Computed values

At the PBEsol, Reuss's bound at 300 K level, C3ScZr2 (P-3m1, no. 164) shows a BR (300 K, PBEsol) of 200.1 GPa.

According to PBEsol, Reuss's bound at 300 K, LiMoZn6 (Fm-3m, no. 225) has a BR (300 K, PBEsol) of 108.1 GPa.

According to PBEsol, Reuss's bound at 300 K, MgS2 (Pa-3, no. 205) has a BR (300 K, PBEsol) of 62.4 GPa.

According to PBEsol, Reuss's bound at 300 K, N3TaTi2 (Immm, no. 71) has a BR (300 K, PBEsol) of 302.4 GPa.